First-principles data

GeSi2N4 (P21/m), (010) surface, 4.4 Å film
functional: HSE
calculated VBM–CBM gap: 1.8 eV

wurtzite ZnS (P63mc), (10-10) surface, 6.6 Å film
functional: HSE06@PBE
ionization energy: 6.8 eV
lab value: ZnS (phase not stated): ionisation energy 7.5 eV

BiSbSe2Te (P2/m), sheet, 2-layer
functional: PBE+D3(BJ)
ionization energy: 5.3 eV

Nd2CuO4 (neodymium cuprate) (I4/mmm), (100) face, 3.9 Å thick film
functional: r²SCAN
magnetization M: 0.9 μ_B/atom

3R-MoSSe, sheet, 2-layer
functional: PBE+D3(BJ)
cleaving energy: 0.6 J/m^2

LiC (Immm), Al substituting for C, 1 in 16
functional: PW91
remark: doubtful
calculated maximum gap around the Fermi energy: 0.835 eV

Cd3CoS4 (Amm2), neutral Co vacancy, 32-atom cell, from the pure elements
functional: MACE-MPA-0 (machine-learned potential)
formation enthalpy: 1.1 eV

TiPt3Si4 (Pm), Zn substituting for Si (site 2 of 4), 1 in 16
functional: r²SCAN
average DOS within approximately ±0.4 eV of the Fermi level: 0.424 states/eV per atom

WMoGe2Si2 (C2/m)
functional: PET-MAD-S 1.6 (machine-learned potential)
G_VRH: 157.2 GPa
VRH Young's modulus: 367.4 GPa

Co2NiAl (I4/mmm), (100) face, 7.1 Å thick film
functional: MEAM (force field)
surface formation energy: 2.2 J/m^2

PdSn4 (Ccce), (001) face, 13.1 Å thick film
functional: DFT-LDA
remark: doubtful
average DOS within approximately ±0.2 eV of the Fermi level: 0.503 states/eV per atom

PbSnSSe (Pmm2)
functional: SCAN
calculated E_gap (HOMO-LUMO): 0.157 eV

TiO2 (titania) (P6222), Ti-site Yb (Yb(Ti)), 1 of 9 replaced
functional: r²SCAN
remark: doubtful: it includes the strain energy of another functional's geometry
ΔE_sub: 3.5 eV

ZnCdO2 (P4/mmm), (110) surface, 6.9 Å film
functional: PBEsol+D4
surface formation energy: 0.8 J/m^2

In2AlGaO6 (R3), In-site Zn (Zn(In)) (site 2 of 2), 25% Zn doping
functional: GGA-PBEsol
remark: doubtful
net spin magnetic moment per cell: 0.969 μB

Ta2Cr3NbC6 (Pmmm)
functional: DFT-LDA
average DOS within approximately ±0.4 eV of the Fermi level: 0.626 states/eV per atom
spin polarisation of the electronic states near the Fermi level: 38.69 %
max. atomic spin moment ms: 1.667 μB

PbTiO2S (P4mm), neutral Pb vacancy (V(Pb)), relative to the pure elements, supercell of 30 atoms
functional: SevenNet-0 (machine-learned potential)
formation enthalpy: 1.2 eV

galena (lead(II) sulfide) (Fm-3m)
functional: GGA-PBE
B0: 52 GPa
lab value: bulk modulus 52.88 GPa (galena, 298 K)

Ge3Si (R3m), (11-20) surface, 9.8 Å film, hydrogen-capped
functional: DFT-LDA
ionization energy: 4.5 eV

Ga6Se5S, sheet
functional: DFT-LDA
remark: doubtful
ionization energy: 5.6 eV

B5N2P3 (Imm2)
functional: PET-OMat-S+D3(BJ) (machine-learned potential)
formation energy: -0.4 eV atom⁻¹

HgCd2S2Se (P3m1), (11-20) face, 8.4 Å thick film
functional: PBE+D3
calculated minimum direct band gap: 1.257 eV

CsLiS (P63/mmc), (11-20) face, 8.5 Å thick film
functional: GGA-PBEsol
surface formation energy: 0.3 J/m^2

CaSiGe (R3m), (11-20) face, 5.8 Å thick film
functional: PET-OMat-S (machine-learned potential)
surface formation energy: 0.8 J/m^2

HfTiN2 (C2/m), (010) face, 7.7 Å thick film
functional: GGA-PBE
average DOS within approximately ±0.2 eV of the Fermi level: 0.539 states/eV per atom

ZrO2 (P42/nmc), (100) surface, 9.0 Å film
functional: rSCAN
electron affinity χ: 1.9 eV
lab value: ZrO2 (phase not stated): electron affinity 2.4 eV

Y2BiO2 (I4/mmm), (101) surface, 11.1 Å film
functional: GGA-PBEsol
vacuum work function: 2.3 eV

Pd2AgSn2 (P3m1)
functional: GGA-PBEsol
lattice parameter a: 4.434 Å
c lattice constant: 5.602 Å
calculated density: 9.717 g/cm³
average nearest-neighbour interatomic distance: 2.693 Å
minimum distance between any two atoms: 2.619 Å

zinc-blende SiGe
functional: DFT-LDA
calculated minimum direct band gap: 1.714 eV

InAlP2 (Pmn21), (100) face, 8.0 Å thick film
functional: r²SCAN
electron affinity χ: 3.6 eV

Ge11Si (P1), neutral Li interstitial defect (Li(i)), 36-atom supercell
functional: GGA-PBEsol
greatest distance moved by any host atom: 0.091 Å

VTiO4 (Cmmm), (010) face, 6.5 Å thick film
functional: GGA-PBEsol
average DOS within approximately ±0.2 eV of the Fermi level: 0.252 states/eV per atom
spin polarisation of the electronic states near the Fermi level: 98.02 %
max. atomic spin moment ms: 0.723 μB